DFT results

Within HSE06 (relaxed in HSE06), nitrogen incorporated in place of oxygen in an amorphous oxide of In, Ga and Zn in the atomic ratio 1:4:1 (at an O site originally bonded to Ga at 1.91 Å, Zn at 1.92 Å, In at 2.44 Å) (remark: a learned potential made the glass; not checked against measurements, and a related check on crystals missed; one site in one model) is found to have a reaction energy E$_r$ for occupying the vacant O site from ½N$_2$ (charge state going from 0 to -1, electron chemical potential at the CBM, negative if downhill) of -0.44 eV and a reaction energy E$_r$ for occupying the vacant O site from ½N$_2$ (charge state going from +2 to -1, electron chemical potential at the CBM, negative if downhill) of -0.28 eV. Cl-doped amorphous Ga-Zn-O (one Cl_O, Ga:Zn = 1:1) (at an O site originally bonded to Ga at 1.84 Å, Ga at 1.89 Å, Zn at 1.91 Å) was studied in HSE06 (relaxed in HSE06) (remark: a learned potential made the glass; not checked against measurements; one site in one model), where its reaction energy E$_r$ for occupying the vacant O site from ½Cl$_2$ (charge state going from 0 to +1, electron chemical potential at the CBM, negative if downhill) equals -1.16 eV and its reaction energy E$_r$ for occupying the vacant O site from ½Cl$_2$ (charge state going from +2 to +1, electron chemical potential at the CBM, negative if downhill) equals -2.63 eV. nitrogen incorporated in place of oxygen in an amorphous oxide of In, Ga and Zn in the atomic ratio 3:2:1 (at an O site originally bonded to Ga at 1.85 Å, Ga at 1.97 Å, In at 2.25 Å, In at 2.63 Å) was studied in DD-PBE0 (remark: a learned potential made the glass; not checked against measurements, and a related check on crystals missed; one site in one model; includes a lasting rearrangement of the glass), where its reaction energy E$_r$ for occupying the vacant O site from ½N$_2$ (charge state going from 0 to -1, electron chemical potential at the CBM, negative if downhill) equals -0.74 eV and its reaction energy E$_r$ for occupying the vacant O site from ½N$_2$ (charge state going from +2 to -1, electron chemical potential at the CBM, negative if downhill) equals -1.22 eV. Within r2SCAN, N on O's site in amorphous In-Ga-Zn oxide (In:Ga:Zn = 1:1:2) (at an O site originally bonded to Ga at 1.86 Å, Ga at 1.88 Å, Zn at 1.99 Å) (remark: a learned potential made the glass; not checked against measurements, and a related check on crystals missed; one site in one model) is found to have a reaction energy E$_r$ for occupying the vacant O site from ½N$_2$ (charge state going from 0 to -1, electron chemical potential at the CBM, negative if downhill) of 0.05 eV and a reaction energy E$_r$ for occupying the vacant O site from ½N$_2$ (charge state going from +2 to -1, electron chemical potential at the CBM, negative if downhill) of -0.11 eV. nitrogen substituting for oxygen in amorphous InGaZnO$_4$ (at an O site originally bonded to Ga at 1.92 Å, Zn at 2.00 Å, Ga at 2.11 Å, In at 2.25 Å) was studied in HSE06 (remark: a learned potential made the glass; not checked against measurements, and a related check on crystals missed; one site in one model), where its reaction energy E$_r$ for occupying the vacant O site from ½N$_2$ (charge state going from 0 to -1, electron chemical potential at the CBM, negative if downhill) equals -0.47 eV and its reaction energy E$_r$ for occupying the vacant O site from ½N$_2$ (charge state going from +2 to -1, electron chemical potential at the CBM, negative if downhill) equals -0.11 eV. nitrogen incorporated in place of oxygen in an amorphous oxide of In, Ga and Zn in the atomic ratio 1:3:2 (at an O site originally bonded to Ga at 1.82 Å, Ga at 1.83 Å, Zn at 1.99 Å) was studied in HISS (remark: a learned potential made the glass; not checked against measurements, and a related check on crystals missed; one site in one model), where its reaction energy E$_r$ for occupying the vacant O site from ½N$_2$ (charge state going from 0 to -1, electron chemical potential at the CBM, negative if downhill) equals -0.84 eV and its reaction energy E$_r$ for occupying the vacant O site from ½N$_2$ (charge state going from +2 to -1, electron chemical potential at the CBM, negative if downhill) equals -3.45 eV. nitrogen incorporated in place of oxygen in an amorphous oxide of In, Ga and Zn in the atomic ratio 5:1:6 (at an O site originally bonded to Zn at 2.02 Å, Zn at 2.03 Å, In at 2.17 Å, In at 2.19 Å) was studied in HISS (remark: a learned potential made the glass; not checked against measurements, and a related check on crystals missed; one site in one model), where its reaction energy E$_r$ for occupying the vacant O site from ½N$_2$ (charge state going from 0 to -1, electron chemical potential at the CBM, negative if downhill) equals 0.14 eV and its reaction energy E$_r$ for occupying the vacant O site from ½N$_2$ (charge state going from +2 to -1, electron chemical potential at the CBM, negative if downhill) equals 0.30 eV. fluorine incorporated in place of oxygen in an amorphous oxide of In, Ga and Zn in the atomic ratio 3:1:2 (at an O site originally bonded to Ga at 1.90 Å, In at 2.04 Å, In at 2.20 Å) was studied in r2SCAN (remark: a learned potential made the glass; not checked against measurements; one site in one model), where its reaction energy E$_r$ for occupying the vacant O site from ½F$_2$ (charge state going from 0 to +1, electron chemical potential at the CBM, negative if downhill) equals -4.93 eV and its reaction energy E$_r$ for occupying the vacant O site from ½F$_2$ (charge state going from +2 to +1, electron chemical potential at the CBM, negative if downhill) equals -4.05 eV.